DFT results

TlNb6Se8 (P-3) by r2SCAN => magnetic moment per atom 0.00 μB/atom